Simulation summary

1. YBrClI [P-1], +1% uniaxial strain along [010], other dimensions held: HSE06+D3(BJ) mean electron mass 1.12 m_e
2. CoNi5 [C2/m, no. 12], (001) in-plane biaxial strain of +2%: WC net moment 0.80 μB/atom
3. Cu8Ag3 [C2/m, no. 12]: SevenNet-0 (machine-learned potential) energy of formation 0.09 eV/atom
4. MgHf2N [R-3m, no. 166], initial space group C2/m: DFT-r2SCAN energy of formation -0.98 eV/atom